CrMnIr₆ (P4/mmm) by r2SCAN => electronic density of states N(E_F) with SO coupling 0.76 per eV per atom, atomization energy per atom with SOC 5.88 eV per atom
Cs₄In₃PuBr₁₂ (Im-3m) by r2SCAN+U => ΔE_f -1.58 eV per atom
La₂Pt₃GaGe₄ (P-4m2) by r2SCAN => R at λ = 450 nm 48 %, R at λ = 550 nm 49 %, R at λ = 633 nm 51 %, R at λ = 650 nm 51 %
ordered Ba₀.₆Sr₀.₄Cl₂ (R-3m) by r2SCAN+rVV10 => m*_DOS (electrons) 2.3 m0, CB effective density of states at 300 K 8.9e+19 per cm³, energy separation to the next conduction band 0.15 eV, m_h 4.0 m0, m_dh* 6.2 m0, effective density of states for holes at T = 300 K 3.9e+20 per cm³